amorphous SiO2 with 4.1 OH per nm², etch step (*O)SiF3 + HF(g) + NH3(g) → *OH + NH3(g) + SiF4(g) (HF breaking the last Si-O back bond, with NH3 as the proton's relay; once the site has reacted with 1 HF), at a site where one Si atom starts bonded to F at 1.56, F at 1.57, F at 1.57, O at 1.59 Å, 1.45 nm² cell | r2SCAN+rVV10 (remark: not checked against measurements; a proton is already shared or passed in the adsorbed state; one patch of a glass that a learned potential made; one site of one small amorphous model; the surface is metastable, as it has a lower form) | co-adsorption energy of both molecules before reaction (negative if bound) -1.71 eV